Within DFT (r2SCAN), an AlGaO<sub>3</sub>(11-20) slab (space group R-3) (9.9 Å thick film) is found to have a surface energy per unit area of 1.94 J/m^2.

Within PET-OMat-S (machine-learned potential), a neutral missing Te atom (VTe) in ReSTe (space group I-4m2) (24-atom cell, μ<sub>i</sub> = μ<sub>i</sub>(pure element)) is found to have a defect formation energy of 2.63 eV.

Within PBEsol+D3(BJ), the neutral O interstitial (O<sub>i</sub>) in wurtzite aluminum nitride (space group P6<sub>3</sub>mc) (48-site supercell) is found to have a computed largest spacing between adjacent energy levels near the Fermi level of 4.078 eV and a computed occupied-unoccupied gap of 4.078 eV. Measurements on undoped AlN (P63mc) find a band gap of 6.02 eV (298 K, direct).

Within DFT (PBEsol), S-site Cl (ClS) (site 2 of 4) in a sheet of Sn<sub>3</sub>S<sub>4</sub>Se<sub>2</sub> (on 1 of 12 sublattice sites) (remark: doubtful) is found to have an electron work function of 5.16 eV.

Within DFT-LDA, Sb-site Ge (Ge<sub>Sb</sub>) in SbVS<sub>4</sub> (space group P-6m2) (on 1 of 4 sublattice sites) (remark: doubtful: it includes the strain energy of another functional's geometry) is found to have an energy of substitution of -0.70 eV.

Within PBE+D3(BJ), Mo<sub>3</sub>SSe<sub>5</sub> (space group Cm) is found to have a mean atomic volume of 19.3 Å^3/atom.

A thin (0001)-oriented layer of copper (t ≈ 15 Å, outermost Cu atoms replaced with Au) was studied in DFT (PBE), where its electron work function equals 4.98 eV.

Ge-site Sb (SbGe) (site 5 of 5) in germanium carbide (space group Cm) (on 1 of 15 sublattice sites) was studied in r²SCAN+rVV10 (remark: doubtful: it includes the strain energy of another functional's geometry), where its energy of substitution equals 3.38 eV.